DFT results

| Compound | Symmetry | Functional | Result |
|---|---|---|---|
| CsLaHgS3 | Cmcm | r2SCAN+rVV10 shifted to the HSE06 gap | refractive index at long wavelengths 2.26; electronic permittivity 5.09; refractive index at 589 nm 2.38; birefringence at long wavelengths 0.159; birefringence at 589 nm 0.187; Abbe number 12 |
| AcTc2O8I | P-3m1 | r2SCAN shifted to the HSE06 gap | refractive index at long wavelengths 1.98; electronic permittivity 3.91; refractive index at 589 nm 2.18; birefringence at long wavelengths 0.051; birefringence at 589 nm 0.001; onset of direct absorption at 1 per μm 2.35 eV |
| K2TaPN4 | I-4 | r2SCAN shifted to the HSE06 gap | refractive index at long wavelengths 2.11; electronic permittivity 4.44; refractive index at 589 nm 2.18; birefringence at long wavelengths 0.016; birefringence at 589 nm 0.019; Abbe number 20 |
| Tl2SiSe2S | C2/m | r2SCAN+rVV10 shifted to the HSE06 gap | refractive index at long wavelengths 2.74; electronic permittivity 7.49; refractive index at 589 nm 3.10; birefringence at long wavelengths 0.206; birefringence at 589 nm 0.322; onset of direct absorption at 1 per μm 2.29 eV |